First-principles data

r2SCAN meta-GGA run on cubic Mg2Sc6C (Fm-3m, No. 225) finished: unscreened Drude plasma frequency ħω_p = 1.63 eV, position of the lowest plasmon resonance = 12.04 eV, plasmonic quality factor −ε_1/ε_2 at 633 nm = 0.17, solar absorptivity of the opaque material = 47 %, daylight transmittance of a 10 nm film = 40 %, mean interband ε″ (800–2500 nm) = 35
r2SCAN+rVV10 run on Ba2Ni2Ga (R-3m) finished: Ba 5d PDOS at E_F (states/eV/Ba atom) = 0.77, Ni 3d PDOS at E_F (states/eV/Ni atom) = 0.60, Ga 4s PDOS at E_F (states/eV/Ga atom) = 0.036, Ga 4p PDOS at E_F (states/eV/Ga atom) = 0.49
r2SCAN meta-GGA run on NiRh5Al4 (P4/mmm) finished: g(E_F) = 0.31 per eV per atom
r2SCAN meta-GGA run on orthorhombic ZnPtSc (Cmcm, No. 63) finished: Sc 3d PDOS at E_F (states/eV/Sc atom) = 0.64, Pt 5d PDOS at E_F (states/eV/Pt atom) = 0.10, Zn 3d PDOS at E_F (states/eV/Zn atom) = 0.008
r2SCAN+rVV10 run on monoclinic InZn2NaCl6 (C2/c, No. 15) finished: principal component of the electric field gradient at the sodium site = -0.91 ×10²¹ V/m², Na-site field-gradient asymmetry parameter = 0.02, magnitude of e²qQ/h at the Na site = 2.28 MHz, maximum sodium nuclear quadrupole resonance (NQR) frequency = 1.14 MHz, principal component of the electric field gradient at the zinc site = 3.34 ×10²¹ V/m², Zn-site field-gradient asymmetry parameter = 0.89
r2SCAN+U+rVV10 run on orthorhombic CuK2Br2Cl2 (Fmmm, No. 69) finished: first-neighbor distance r(Cu–Cl) = 2.26 Å, first-neighbor distance r(Cu–Br) = 2.45 Å, first-neighbor distance r(K–Cl) = 3.16 Å
r2SCAN+rVV10 shifted to the HSE06 gap run on tetragonal NpRa2S6 (P4_2/nmc, No. 137) finished: computed energy difference ΔE (absorption onset minus band gap) = 0.15 eV, direct absorption edge (α = 10 μm⁻¹) = 2.30 eV, α at 589 nm (direct transitions only) = 0.00 per μm, photovoltaic efficiency limit of a 0.5 μm film from direct optical transitions = 16.7 %
r2SCAN shifted to the HSE06 gap run on SrPtRhO6 (P312) finished: ordinary index n_o at 589 nm (E ⊥ c) = 1.91, c-axis refractive index at 589 nm = 2.38